Q: What does RPBE//rev-vdW-DF2 give for SiH4* → SiH3* + H* on acac-precovered Ir(111) (1.9 acac/nm²) (1.61 nm² cell, acac: acetylacetonate) (remark: not checked against measurements; an adsorbed state may be short-lived; it may split as it lands; a bond is so stretched that an adsorbate may be little more than its pieces)?
A: The reaction energy for separately adsorbed reactants and products is -1.76 eV.